[one-shot HSE06 on r²SCAN+rVV10 orbitals and geometries] unsupported 6-cation-layer Hf0.5Zr0.5O2 (-111) slab cleaved from the monoclinic P21/c phase, Hf and Zr in alternate planes, bare, doped with 1 Ta for Hf and 1 N for O per 44 Å² cell, dopants in the second cation layer (remark: not checked against measurements): doping energy with monoclinic TaON as Ta reservoir and monoclinic HfO2 as product phase = 0.300 eV per Ta